Calculated properties

1. a shorted capacitor of wurtzite AlN (0001) between Co(0001) electrodes, 8 cation planes thick, hcp Co strained to fit the film, abrupt single-domain model, at the interface that the polarization points away from: r2SCAN+rVV10 (remark: not checked against measurements; an electrode reconstructed) areal density of contacts from the film's N to the electrode's Co 20.6 per nm², shortest length of contacts from the film's N to the electrode's Co 2.01 Å, mean length of contacts from the film's N to the electrode's Co 2.19 Å, areal density of contacts from the film's Al to the electrode's Co 20.6 per nm², shortest length of contacts from the film's Al to the electrode's Co 2.67 Å, mean length of contacts from the film's Al to the electrode's Co 2.77 Å